DFT results

According to DFT-PBE, GaAl3O6 [Cm] has a shortest center-to-vertex distance in the Ga coordination polyhedron of 1.949 Å and a maximum first-shell Ga–neighbour separation r_max of 2.087 Å.